An O atom (bonded to 4 Zn at 1.90 to 2.06 Å) in amorphous In-Zn oxide (In:Zn = 1:3) (defect-free, quenched sample 5) was studied in HSE06 on r²SCAN geometries (remark: such values missed their lab check; a learned potential made the glass), where its C_Q (e²qQ/h) of ¹⁷O equals 2.07 MHz.

Within LAK on r²SCAN geometries, an O atom (bonded to 3 In and 1 Zn; 3.32 Å from the defect) at an O vacancy (charge 0; the missing O was bonded to 2 In and 1 Zn; nearest metals In at 1.7 Å, In at 2.2 Å, Zn at 2.4 Å, In at 3.0 Å and In at 3.1 Å) in amorphous In-Ga-Zn oxide (In:Ga:Zn = 2:1:3) (remark: such values missed their lab check; a learned potential made the glass) is found to have a C_Q (e²qQ/h) of ¹⁷O of -2.88 MHz.

Within LAK on r²SCAN geometries, an O atom (bonded to 3 Ga; 2.97 Å from the defect) at an O vacancy (charge 0; the missing O was bonded to 2 Ga and 1 Zn; nearest metals Ga at 1.5 Å, Ga at 1.7 Å, Ga at 3.5 Å, Ga at 3.6 Å and Zn at 3.6 Å) in amorphous gallium zinc oxide with an atomic Ga:Zn ratio of 1:1 (remark: such values missed their lab check; a learned potential made the glass; includes a lasting rearrangement of the glass) is found to have a C_Q (e²qQ/h) of ¹⁷O of 5.30 MHz.

Within r2SCAN meta-GGA, an O atom (bonded to 4 Zn at 1.93 to 2.03 Å) in amorphous indium zinc oxide with an atomic In:Zn ratio of 1:2 (pristine structure from quench run 3) (remark: such values missed their lab check; a learned potential made the glass) is found to have a C_Q (e²qQ/h) of ¹⁷O of 1.22 MHz and an asymmetry ηQ of the quadrupole coupling tensor of 0.27.